When Ti3TaN2 (Cmcm) is calculated with r²SCAN, the unscreened plasma energy of free electrons is 4.10 eV, the least unscreened plasma energy over polarisations is 3.08 eV, the lowest plasmon is 14.94 eV, the sunlight absorbed by an opaque piece is 45 %, the daylight through a 10 nm film is 23 % and the width of hyperbolic range is 0.00 eV. We ran r²SCAN on Ba2InZrO6 (Fm-3m) and found that its theoretical band gap is 0.00 eV. When Pt6InSb (P4/mmm) is calculated with r²SCAN, the electrons per atom (filled shells, Sb 5s) is 1.7, the band centre from the Fermi level (filled shells, Sb 5s) is -10.44 eV, the electrons per atom (filled shells, Sb 5p) is 2.9 and the band centre from the Fermi level (filled shells, Sb 5p) is -6.11 eV. We ran r²SCAN on InGaN2 (I-42d) and found that its mean Bader basin volume (In) is 14.9 Å³, its mean Bader basin volume (Ga) is 9.6 Å³ and its mean Bader basin volume (N) is 14.4 Å³. We ran r²SCAN+rVV10 on Ca(O2)Cl2 (C2/m) and found that its net magnetic moment is 0.00 μB per atom. We ran r²SCAN on PrNi2Sb2 (P4/nmm) and found that its electrons per atom (filled shells, Sb 5p) is 3.6 and its band centre from the Fermi level (filled shells, Sb 5p) is -3.91 eV. We ran HSE on C17H11BCl2F2N2O2 (P-1) and found that its theoretical least direct gap is 2.23 eV and its theoretical band gap with spin-orbit coupling is 2.21 eV. When Cr3RhP4 (Pm) is calculated with r²SCAN, the elastic constant (C11) is 239 GPa, the elastic constant (C12) is 41.0 GPa, the elastic constant (C13) is 73.9 GPa, the elastic constant (C22) is 168 GPa, the elastic constant (C23) is 71.4 GPa and the elastic constant (C33) is 245 GPa.